Ga7AlN5As3 (space group P3m1), -4.5% biaxial strain in the (0001) plane, other dimensions held / SevenNet-0 (machine-learned potential) / lowest optical phonon frequency at Γ (imaginary shown as negative): 47.26 cm-1
cubic RbGaH<sub>4</sub> (rubidium gallium hydride) (space group F-43m) / PBEsol / lowest optical phonon frequency at Γ (imaginary shown as negative): 81.39 cm-1 / average high-frequency dielectric constant: 2.841 / zero-frequency electronic refractive index (directional average): 1.685 / birefringence Δn (n<sub>e</sub> − n<sub>o</sub>): 0.000
orthorhombic Ti<sub>3</sub>S (titanium sulfide) (space group Cmcm) / MACE-MPA-0 (machine-learned potential) / lowest optical phonon frequency at Γ (imaginary shown as negative): 125.7 cm-1
CoPd2Si6 (space group P-3m1) / PBEsol / lowest optical phonon frequency at Γ (imaginary shown as negative): 43.12 cm-1 / basal-plane resistivity due to electron-phonon scattering at 300 K: 18.46 μΩ·cm / c-axis ρ<sub>e</sub>-ph at 300 K: 27.59 μΩ·cm / λ<sub>ep</sub>: 0.402 / electron mean free path at 300 K: 9.723 nm
monoclinic Ga<sub>2</sub>AlN<sub>2</sub>P (space group Cm) / PBEsol / lowest optical phonon frequency at Γ (imaginary shown as negative): 125.5 cm-1
orthorhombic BiNbO<sub>4</sub> (bismuth niobium oxide) (space group Cmc2<sub>1</sub>), uniaxially strained by +0.75% along [010] / r²SCAN / lowest optical phonon frequency at Γ (imaginary shown as negative): -110.2 cm-1 / average high-frequency dielectric constant: 5.881 / zero-frequency electronic refractive index (directional average): 2.425
hexagonal Fe<sub>3</sub>PbGe<sub>2</sub> (iron lead germanide) (space group P-6m2), using the Fe<sub>3</sub>Sn<sub>2</sub>Pb cell parameters / r²SCAN / lowest optical phonon frequency at Γ (imaginary shown as negative): 74.92 cm-1
tetragonal Co<sub>2</sub>HfSi<sub>2</sub> (cobalt hafnium silicide) (space group I4/mmm), biaxially strained by -1% in the (110) plane / PBEsol / lowest optical phonon frequency at Γ (imaginary shown as negative): 141.1 cm-1